| formula | symmetry | system | theory | remark | result |
|---|---|---|---|---|---|
| Pb₅InY₂ | I4/mmm, tetragonal | - | DFT (LDA) | - | DOS within ~0.2 eV of EF 0.578 states/eV per atom |
| PdCaOS | Pmmm, orthorhombic | - | PBE+U | - | DOS within ~0.2 eV of EF 0.615 states/eV per atom; mean magnitude of the group velocity on the Fermi surface 2.932 10⁵ m/s |
| CaC₆ | Pm3̄m, cubic | in the CaB₆ lattice | DFT-r2SCAN | - | DOS within ~0.2 eV of EF 0.380 states/eV per atom |
| InGa3N3As | Amm2 | - | r2SCAN+D3(BJ)-ATM | - | DOS within ~0.2 eV of EF 0.056 states/eV per atom |
| MoAsBr | P6̄m2, hexagonal | - | rVV10 | - | DOS within ~0.2 eV of EF 0.976 states/eV per atom; Hill shear modulus 17.29 GPa; E_VRH 46.45 GPa; c11 97.77 GPa; c12 59.04 GPa; c13 29.00 GPa |
| Si₄C₃Ge | Amm2, orthorhombic | +1.6% strain applied along the [010] axis | AM05 | - | DOS within ~0.2 eV of EF 0.102 states/eV per atom |
| Au₅Ba | P6/mmm, hexagonal | +4.5% strain applied along the [11̄00] axis | PBEsol+SOC | doubtful: the k-mesh, or the interpolation on it, may be too coarse | DOS within ~0.2 eV of EF 0.426 states/eV per atom |
| T-lanthanum cuprate | I4/mmm, tetragonal | +1% strain applied along the [001] axis | DFT-r2SCAN | - | DOS within ~0.2 eV of EF 0.142 states/eV per atom; ΔE vs. the undeformed cell 0.844 meV/atom; uniaxial tensile stress (negative in compression) 2.153 GPa |
| SnZrTe₄ | - | atomically thin sheet, +3.2% equibiaxial in-plane strain | DFT-PBEsol | doubtful | DOS within ~0.2 eV of EF 0.356 states/eV per atom |
| Ni4GeSi | P-6m2 | - | DFT-PBE | - | DOS within ~0.2 eV of EF 0.578 states/eV per atom |
| TaNbC2 | R-3m | +3.6% biaxial strain in the (0001) plane, other dimensions held | PBEsol+SOC | - | DOS within ~0.2 eV of EF 0.382 states/eV per atom; mean magnitude of the group velocity on the Fermi surface 6.693 10⁵ m/s |
| FeNiB2 | Pmc21 | - | DFT (LDA) | doubtful | DOS within ~0.2 eV of EF 0.221 states/eV per atom |
| MoPI | P6̄m2, hexagonal | pressure: 6 GPa | PW91 | - | DOS within ~0.2 eV of EF 0.555 states/eV per atom |
| Nb₂TaZrN₄ | P3m1, trigonal | +2.4% (0001) biaxial strain | DFT-r2SCAN | - | DOS within ~0.2 eV of EF 0.262 states/eV per atom; ΔE vs. the undeformed cell 26.60 meV/atom; average of the two in-plane principal stresses (tension taken as positive) 15.57 GPa |
| Fe₃Mn | Pmm2, orthorhombic | +0.8% (010) biaxial strain | DFT-PBE | - | DOS within ~0.2 eV of EF 1.188 states/eV per atom; mean magnitude of the group velocity on the Fermi surface 2.873 10⁵ m/s; ΔE vs. the undeformed cell 2.522 meV/atom; average of the two in-plane principal stresses (tension taken as positive) 4.868 GPa |
| cupric oxide (CuO) | P4₂/mmc, tetragonal | (001) plane strained biaxially by +1.5%, remaining dimensions unchanged | DFT-PBE | - | DOS within ~0.2 eV of EF 0.562 states/eV per atom; mean magnitude of the group velocity on the Fermi surface 2.942 10⁵ m/s; ΔE vs. the undeformed cell 3.977 meV/atom; average of the two in-plane principal stresses (tension taken as positive) 3.875 GPa |
| Al₄WTi | Amm2, orthorhombic | - | RPBE | - | DOS within ~0.2 eV of EF 0.600 states/eV per atom |
| FeMnTe₂ | P3̄m1, trigonal | -1% (0001) biaxial strain | DFT-PBE | - | DOS within ~0.2 eV of EF 0.631 states/eV per atom; DOS spin polarization near EF -2.63 %; largest atomic spin magnetic moment 3.281 Bohr magnetons |
| YNbPt2 | Amm2 | - | DFT-PBEsol | - | DOS within ~0.2 eV of EF 0.692 states/eV per atom; mean magnitude of the group velocity on the Fermi surface 3.076 10⁵ m/s |
| rock salt vanadium carbide | Fm3̄m, cubic | - | SCAN | - | DOS within ~0.2 eV of EF 0.535 states/eV per atom; mean magnitude of the group velocity on the Fermi surface 4.926 10⁵ m/s |
| Ti6PtPd | P4/mmm | - | RPBE | - | DOS within ~0.2 eV of EF 1.715 states/eV per atom |
| TiLi2Al | Fm-3m | - | DFT (LDA) | - | DOS within ~0.2 eV of EF 0.581 states/eV per atom; mean magnitude of the group velocity on the Fermi surface 3.308 10⁵ m/s |
| Bi2SbTe3 | P-3m1 | -2.4% biaxial strain in the (0001) plane, other dimensions held | DFT-r2SCAN | - | DOS within ~0.2 eV of EF 0.588 states/eV per atom; ΔE vs. the undeformed cell 16.23 meV/atom; average of the two in-plane principal stresses (tension taken as positive) -3.416 GPa |
| NiCo₂Ti | P4/mmm, tetragonal | +1.6% (100) biaxial strain | DFT-r2SCAN | doubtful | DOS within ~0.2 eV of EF 0.571 states/eV per atom; mean magnitude of the group velocity on the Fermi surface 2.983 10⁵ m/s; DOS spin polarization near EF -86.65 %; largest atomic spin magnetic moment 1.310 Bohr magnetons |
| ordered Sn₀.₁₂₅Si₀.₃₇₅Ge₀.₅ | P3m1, trigonal | +3% shear, axes [0001] and [11̄00] | DFT-r2SCAN | - | DOS within ~0.2 eV of EF 0.064 states/eV per atom; ΔE vs. the undeformed cell 2.857 meV/atom; shear component of the stress tensor 1.317 GPa |
| Zr4WSi5 | R-3m | at 6 GPa | r2SCAN+SOC | - | DOS within ~0.2 eV of EF 0.293 states/eV per atom |
| NiIr₂CoSi₄ | Pm, monoclinic | pressure: 8 GPa | DFT (LDA) | - | DOS within ~0.2 eV of EF 0.315 states/eV per atom |
| Ni₃Pt₂Co₃ | P4mm, tetragonal | - | rSCAN | - | DOS within ~0.2 eV of EF 0.925 states/eV per atom; DOS spin polarization near EF -69.03 %; largest atomic spin magnetic moment 2.022 Bohr magnetons |
| 1T-niobium disulfide | - | - | r2SCAN+rVV10 | - | DOS within ~0.2 eV of EF 0.605 states/eV per atom; mean magnitude of the group velocity on the Fermi surface 4.442 10⁵ m/s |
| Nb₃Sc | P2/m, monoclinic | [100] axis strained by -3%, remaining dimensions unchanged | DFT-PBEsol | - | DOS within ~0.2 eV of EF 1.265 states/eV per atom; uniaxial tensile stress (negative in compression) -5.392 GPa |
| Sr2HfRuO6 | I4/m | +1.2% uniaxial strain along [110] | DFT-PBE | - | DOS within ~0.2 eV of EF 0.283 states/eV per atom; DOS spin polarization near EF -98.58 %; largest atomic spin magnetic moment 1.402 Bohr magnetons; ΔE vs. the undeformed cell 1.478 meV/atom; uniaxial tensile stress (negative in compression) 3.204 GPa |
| Ta₅CN₄ | R3̄m, rhombohedral | pressure: 3 GPa | DFT-PBEsol | - | DOS within ~0.2 eV of EF 0.371 states/eV per atom |